| Formula | System | Method | Remark | Result |
|---|---|---|---|---|
| gas-phase dissociation SnCl2(NEt2) → SnCl2 + NEt2 | - | B2GP-PLYP-D3(BJ)//ωB97X-D3(BJ) | not checked against measurements | ΔE_diss(0 K) 1.08 eV |
| nitrogen vacancy near the Si₄O₅N₂/Si(001) interface | 3.4 Å deep in the a-Si₄O₅N₂ layer measured from interface 1, bonded to 3 Si | HSE | one site in one model | total spin magnetic moment (q = -1) 0.00 Bohr magnetons; minimum silicon–silicon separation across the vacancy in the -1 charge state 2.27 angstrom |
| hydroxylated monoclinic HfO₂(-111) surface (2.3 terminal OH/nm², 2.3 bridging OH/nm²) | C atom (in C9H24HfN3; bonded to 3 H and C; one of 3 alike) of the adsorbed product of the step O-H* + Hf(NEtMe)4 → O-Hf(NEtMe)3* + HNEtMe, adsorbed at an areal density of 0.76/nm² | r²SCAN+rVV10 | the product may have lower forms | bond length d(C-H) 1.09 angstrom; interatomic distance between bonded C atoms 1.53 angstrom; height relative to the topmost heavy atom of the surface before adsorption 3.6 angstrom |
| amorphous SiO2 with 4.1 OH per nm² | reaction [C11H19O2]* + Mo(CO)6 → [C11H19O2]Mo(CO)5* + CO at a full inhibitor layer of 2,2,6,6-tetramethyl-3,5-heptanedione (enol) (bound by Hthd + OH* → C11H19O2* + H2O; 1.4 per nm²), less one molecule per cell,, 1.45 nm² cell | ωB97M-V//r²SCAN+rVV10 | not checked against measurements; from a constrained structure, not a true saddle; one patch of a glass that a learned potential made; the slab has a lower form | TS energy relative to separated reactants 1.82 eV; reaction barrier from the adsorbed state 2.71 eV |
| β-Ga₂O₃ | substitutional selenium on the oxygen site, charge 0, on the O site with 3 Ga at 1.84 to 1.94 Å, atom: Ga with 3 O at 1.82 to 1.85 Å and 1 Se at 2.27 Å, 2.3 Å from the defect | PBEsol ΔSCF on r²SCAN geometries | such values missed their lab check, which had only other elements | ΔE_B(Ga 2p) relative to the same site in the perfect lattice 0.07 eV; Ga 2p core-level shift with respect to the site-averaged pristine bulk value 0.13 eV |
| bare Cu(111) | reaction Hf(NEtMe)4 → Hf(NEtMe)3* + NEtMe* (Hf(NEtMe)4 = tetrakis(ethylmethylamido)hafnium) at a full inhibitor layer of acetic acid (bound by AcOH → C2H3O2* + ½ H2; 6.7 per nm²), less one molecule per cell,, 1.48 nm² cell | r²SCAN+rVV10 | not checked against measurements; the inhibitors move aside, over an unknown barrier | TS energy relative to separated reactants 0.52 eV; reaction barrier from the adsorbed state 1.31 eV; transition-state destabilization by the inhibitor (positive if raised), inhibited minus uninhibited surface at their respective best sites 2.04 eV; adsorbed-product state energy with respect to the isolated reactants -1.30 eV |
| gas-phase reaction Sn(vinyl)Cl3 → SnHCl3 + C2H2 | - | CCSD(T)//PBE0-D3(BJ) | not checked against measurements | ΔH_rxn at 298 K 169.2 kJ/mol |
| clean a-InGaZnO₄ slab | surface Zn atom (bonded to 3 O, and to Br of the adsorbate; 1.5 Å below the adsorbate-free surface's top heavy atom; one of 2 alike) beside reacted HBr (split into Br (on Zn) and H (on O)), adsorbed at an areal density of 0.86/nm² | r²SCAN+rVV10 | one small patch, and a learned potential made the glass; other products may be lower | shortest Zn-O bond distance 1.95 angstrom; longest Zn–O bond length 2.05 angstrom; surface–adsorbate Zn–Br bond length 2.44 angstrom |
| reaction Ti(N(CH3)2)2(NH2)Cl* → Ti(N(CH3)2)2Cl* + NH2* on N/Ti-terminated TiN(100) | - | r²SCAN+rVV10//rev-vdW-DF2 | this method puts whole depositions too far uphill | reaction energy for separately adsorbed reactants and products 1.51 eV |
| a-Si₃N₄ with an areal density of 4.3 per nm² for NH₂ and 4.3 per nm² for NH | reaction [C5H7O2]* + Hf(OtBu)4 → OtBu* + [C5H7O2]Hf(OtBu)3 (Hf(OtBu)4 = tetrakis(tert-butoxo)hafnium) at a full inhibitor layer of acetylacetone (enol) (bound by Hacac + NH2* → C5H7O2* + NH3; 3.4 per nm²), less one molecule per cell,, surface cell area 1.16 nm², p = 10 Pa | transition-state theory on r²SCAN+rVV10 | not checked against measurements; crowded by its periodic images; from a constrained structure, not a true saddle; its edge-sharing tetrahedra may be unusually reactive; one patch of a glass that a learned potential made; the final products' energy is unknown; the slab has a lower form; with estimated vibrations | common logarithm of the net per-site reaction rate in s⁻¹ at 150 °C, competition from other reactions ignored -49.5; common logarithm of the net per-site reaction rate in s⁻¹ at 250 °C, competition from other reactions ignored -41.4; common logarithm of the net per-site reaction rate in s⁻¹ at 350 °C, competition from other reactions ignored -35.8 |
| gas-phase ion-pair formation e⁻ + C3F8 → n-C3F7⁺ + F⁻ + e⁻ | parent molecule: octafluoropropane | ωB97M-V//ωB97X-D3(BJ) | not checked against measurements | thermodynamic energy threshold E_thr at 0 K 11.03 eV |
| O vacancy occupied by a single H atom in amorphous In-Ga-Zn-O (In:Ga:Zn = 2:1:2) | - | HISS | a learned potential made the glass; not checked against measurements | σ(ΔE) over sites per H for vacancy filling from H₂(g), q_empty = 0, q_filled = +1, E_F = E_CBM 0.29 eV; σ(ΔE) over sites per H for vacancy filling from H₂(g), q_empty = +2, q_filled = +1, E_F = E_CBM 0.60 eV |
| amorphous In-Ga-Zn oxide (In:Ga:Zn = 1:1:4) | O atom (bonded to 1 Ga and 2 Zn; 3.02 Å from the defect) at an O vacancy (charge +2; the missing O was bonded to 2 Ga and 1 Zn; nearest metals Zn at 2.6 Å, Ga at 3.0 Å, Zn at 3.1 Å, Ga at 3.1 Å and In at 3.1 Å) | LAK on r²SCAN geometries | such values missed their lab check; a learned potential made the glass; includes a lasting rearrangement of the glass | electric quadrupole coupling constant C_Q of the O-17 nucleus 4.55 MHz |
| Sn(NMe2)4 adsorbed on Si(110), with one H on each top Si atom | coverage 0.80 per nm², intact | r²SCAN+rVV10 | not checked against measurements | adsorption energy (negative if bound) -0.56 eV |
| Ni at the coincidence-site-lattice interface Cu(111)/bcc Ta(110) | 1 solute per 0.78 nm², 14:10 surface unit cell match, twist angle 10.2°, Ta strain 3.1% and -2.7% | r²SCAN | not checked against measurements; an idealized interface, with no sites tried inside the Ta | E_seg,min (from a bulk Cu substitutional site, negative if bound) -0.29 eV |
| pristine α-Al₂O₃(0001) | ordered monolayer of the carboxylic acid C13H26O2 (R-COOH → RCOO* + H*, R = dodecyl, H* on a surface anion), molecular coverage 3.41 nm⁻², 2 per periodic cell | rev-vdW-DF2 | - | gauche defect count of the molecular tails 0 per cell; average number of molecule–surface bonds 1.5 per molecule; mean O_ads–Al_surf bond length 1.84 angstrom |